Computed values

Task: estimate the LDA result for a neutral germanium-on-silicon antisite defect (GeSi) (site 2 of 2) in tetragonal ordered Ge0.5Si2.5N4 in No. 82 (28-atom simulation cell, with respect to the elemental phases).
Answer: formation energy 2.55 eV

Task: estimate the PBEsol result for a (001)-oriented fcc La surface in No. 225 (film thickness 5.1 Å).
Answer: work function 2.86 eV
Experimentally, La (P63/mmc) has a work function of 3.3 eV (value at 0 K).

Q: What does WC give for the (100) surface of Co2NiSi6 in I4/mmm (3.8 Å film)?
A: The density of states within about 0.2 eV of the Fermi level is 0.505 states/eV per atom.

Task: estimate the r²SCAN result for a (110)-oriented 3C-GaP surface (film thickness 11.5 Å) (remark: doubtful: it includes the strain energy of another functional's geometry).
Answer: surface energy 0.92 J/m²
In experiments on it, the surface energy is 1.9 J/m² (zinc-blende, (110) face).

Task: estimate the r²SCAN result for trigonal Hf2NbCN2 in No. 156.
Answer: lattice constant a 3.202 Å and lattice constant c 7.790 Å

Task: estimate the HSE06 result for a (11-20)-oriented hexagonal gallium vanadium carbide GaVC2 surface in No. 186 (film thickness 8.3 Å).
Answer: calculated band gap 1.07 eV

Task: estimate the PBE result for a (001)-oriented NaTl-type NaIn surface (film thickness 3.7 Å).
Answer: surface energy 0.35 J/m²

Q: What does LDA give for an ultrathin sheet of ordered W0.5Mo0.5Se1.5Te0.5 (remark: doubtful)?
A: The electron affinity is 4.10 eV.

Q: What does r2SCAN+D3(BJ) give for monoclinic ordered Hf0.6Zr0.4S2 in No. 12?
A: The mean spacing of the layers is 5.854 Å.

Task: estimate the PBE result for O substituting for N (site 3 of 4) in InGa4AlN6 in Cm (1 in 18).
Answer: calculated widest gap near the Fermi level 1.307 eV and calculated gap between filled and empty levels 0.000 eV

Q: What does PBEsol+D3(BJ) give for a (10-10)-oriented wurtzite GaN surface (film thickness 11.0 Å) (remark: doubtful: it includes the strain energy of another functional's geometry)?
A: The surface energy is 2.34 J/m².

Task: estimate the r²SCAN result for a neutral Zr-on-Ti antisite in ZrTiSi2 in Pmn21 (32-atom cell).
Answer: density of states within about 0.4 eV of the Fermi level 0.318 states/eV per atom

Q: What does HSE06 give for a neutral phosphorus-on-arsenic antisite defect (PAs) (site 2 of 2) in monoclinic Ga3P2As in No. 8 (cell size N_atoms = 36)?
A: The calculated widest gap near the Fermi level is 2.178 eV and the calculated gap between filled and empty levels is 2.178 eV.

Task: estimate the PBE result for an ultrathin sheet of Mo3Se5S (remark: doubtful).
Answer: ionization energy 5.51 eV

Task: estimate the PBE result for a neutral Ca-on-Cs antisite in cubic perovskite CsCaF3 in Pm-3m (35-atom cell).
Answer: net spin moment of the cell 1 μB

Q: What does LDA give for a (11-20)-oriented ilmenite-type ZnGeO3 surface in No. 148 (film thickness 10.1 Å)?
A: The calculated band gap is 1.61 eV.